1. Cu_i in amorphous ZrB2, relaxed from the largest voids, mean over sites: r²SCAN (remark: this method missed its lab check; a learned potential made the glass; single hops understate the barrier to diffusion) barrier of the easiest single hop 1.86 eV, solution energy at the easiest hop's saddle (against bulk Cu) 1.98 eV
2. Mo(110) with one threefold-site O atom per two top-layer Mo atoms (2×1 periodicity), O atom (bonded to C) of intact adsorbed tricarbonyl(1,3-cyclohexadiene)ruthenium, coverage 0.89 per nm²: r2SCAN ΔSCF on r2SCAN+rVV10 geometries (remark: not checked against measurements; at best metastable, as a reacted form is lower) core-level O 1s binding-energy shift (relative to O bonded to C in gaseous Ru(chd)(CO)3, after adding the adsorbate-free surface's work function) -1.15 eV, initial-state part of the O 1s shift (relative to O bonded to C in gaseous Ru(chd)(CO)3, after adding the adsorbate-free surface's work function) 0.95 eV, final-state (screening) part of the O 1s shift (relative to O bonded to C in gaseous Ru(chd)(CO)3, after adding the adsorbate-free surface's work function) -2.10 eV
3. reaction Ru(dmpd)2* → Ru(CH3C(CH)CHC(CH2)CH3)(dmpd)* + H* on Ru(0001) precovered with 7.5 NH per nm², 1.59 nm² cell, dmpd: 2,4-dimethylpentadienyl: harmonic transition-state theory on RPBE//rev-vdW-DF2 (remark: the barrier may be too high, as the path starts above the reactants' lowest state; may be too fast, as any rise to the separated fragments isn't counted) log10 of the reaction probability per collision from the gas (300 °C, if the layer doesn't block it) -27.9
4. low-density amorphous InGaZnO4 (5.24 g/cm³), Zn atom (bonded to 4 O; 2.49 Å from the defect) at interstitial H (charge -1; as a hydroxyl; nearest metals Zn at 2.5 Å, Ga at 2.7 Å, In at 2.9 Å, Ga at 3.3 Å and Ga at 3.6 Å): r²SCAN (remark: such values missed their lab check; a learned potential made the glass; metals trap two of the electrons, and in HSE06 such forms are almost never as stable as charge +1; includes a lasting rearrangement of the glass) quadrupole coupling C_Q of ⁶⁷Zn 24.2 MHz, field-gradient asymmetry η 0.01
5. clean W(110), one impact of a neutral 50 eV Ar atom, incident along the normal, aimed at a point 0.1 Å from the highest W atom, on a line that passes 0.10 Å from W at the top and 1.48 Å from W 2.1 Å below the top, slab at 0 K: r2SCAN molecular dynamics (remark: one trajectory, not a mean) greatest depth of the Ar (below the host's highest atom, negative above it) -1.26 Å, closest approach of the projectile to any W atom 1.33 Å, greatest recoil energy of any of the slab's W atoms 24.71 eV
6. c-BN, Y dopant on a B site (YB): r2SCAN with HSE06 band edges + a polaron self-interaction correction (remark: not converged with the cell's size; such peaks were too low in GaN) emission peak if radiative (electron capture at charge +1) 4.56 eV
7. amorphous In-Ga oxide (In:Ga = 1:1), O atom (bonded to 1 In and 3 Ga; 2.71 Å from the defect) at interstitial H (charge -1; as H on metal; nearest metals Ga at 1.6 Å, Ga at 2.5 Å, Ga at 2.5 Å, In at 2.9 Å and Ga at 3.2 Å): LAK on r2SCAN geometries (remark: such values missed their lab check; a learned potential made the glass; usually not the lowest form at this charge; the sign means little, as η is near 1) quadrupole coupling C_Q of ¹⁷O 2.64 MHz
8. Au_3 cluster on the clean m-HfO2(-111) surface, lowest form found, unreacted with the surface: rev-vdW-DF2 (remark: the same calculation in r2SCAN+rVV10 missed its lab check) binding energy per atom against isolated adatoms (positive if bound) 0.92 eV, energy to detach one atom as an isolated adatom 0.55 eV, energy per atom relative to the bulk metal 1.31 eV, binding energy per atom against free atoms (positive if bound) 2.06 eV
9. free pair of neutral hydrogen and bismuth atoms, lowest electronic state found, positive if the Bi end is positive: scalar-relativistic r2SCAN dipole moment (0.07 Å apart) -0.13 D, dipole moment (0.1 Å apart) -0.12 D, dipole moment (0.125 Å apart) -0.11 D, dipole moment (0.15 Å apart) -0.12 D, dipole moment (0.2 Å apart) -0.16 D, dipole moment (0.25 Å apart) -0.23 D
10. aqueous-phase B–F bond cleavage in [B(OH)F2-F]⁻ by H2O with assistance from HF, 3 further explicit waters, etchant at 1 mol/L, dissociative path: r2SCAN-D4/SMD//B3LYP-D4 (remark: this method missed its lab check; rough, as its top isn't a saddle) Gibbs energy barrier at 25 °C (largest rise from the reactants or any minimum reached first) 76.3 kJ/mol, log10 of the Eyring rate per bond in s⁻¹ (25 °C, 1 mol/L of etchant) -0.6
11. the gas-phase insertion SiH2Cl2 + SiF2 → SiH2ClSiClF2: PBE0-D3(BJ)//ωB97X-D3(BJ) (remark: the same calculation in ωB97M-V missed its lab check on activation energies) activation enthalpy at 298 K (from separated reactants, singlet path) 34.1 kJ/mol
12. SiHCl2* → SiHCl* + Cl* on the Si-terminated C54-TiSi2(111) surface: rev-vdW-DF2 (remark: this method missed its lab check) activation barrier from the adsorbed reactant 0.17 eV